{"formula": "α-cristobalite SiO2(101) slab bearing 4.9 single silanols (≡Si-OH) per square nanometer of surface", "case": "band of the skeletal bend at C bonded to three C and Hf (mixed with the C-C stretch of CH3 bonded to C; the higher in wavenumber of 2 such; 2 modes per cell) at the reacting site after the step O-H* + Hf(MeCp)2Me(OMe) → O-Hf(MeCp)Me(OMe)* + MeCpH, cell area 1.6 nm²", "xc": "r²SCAN+rVV10", "remark": "the product may have lower forms", "share of the assigned vibration in the band [%]": 45}
{"formula": "pristine Ru(0001)", "case": "band of the antisymmetric deformation of CH3 bonded to N (mixed with the umbrella of CH3 bonded to N; the higher in wavenumber of 2 such; 2 modes per cell) at the reacting site before the step NMe2* → NMe* + CH3* (earlier: NMe2 is adsorbed alone), cell area 1.0 nm²", "xc": "r²SCAN+rVV10", "share of the assigned vibration in the band [%]": 69}
{"formula": "Si(100)-(2×1), with one H on each dimer atom", "case": "band of the bend of CH bonded to two C and Ru (mixed with the C-C stretch of CH bonded to two C and Ru; the highest in wavenumber of 6 such; 2 modes per cell) at the reacting site after the step Si-H* + RuCp2 → Si-Ru(C5H5)* + CpH, 1.2 nm² cell", "xc": "r²SCAN+rVV10", "remark": "the product may have lower forms", "share of the assigned vibration in the band [%]": 54}
{"formula": "hydroxylated (0001) surface of α-Al2O3 at a bridging OH coverage of 15.3 nm⁻²", "case": "band of the bend of OH bonded to two Al (mixed with the bend of OH bonded to two Al and Hf; the 2nd highest in wavenumber of 3 such; 5 modes per cell) at the reacting site before the step O-H* + (O)2HfCl2* → (O)3HfCl* + HCl (earlier: HfCl4 binds at O-H and loses Cl as HCl, then the grafted group loses Cl as HCl to another O-H), cell area 1.4 nm²", "xc": "r²SCAN+rVV10", "share of the assigned vibration in the band [%]": 62}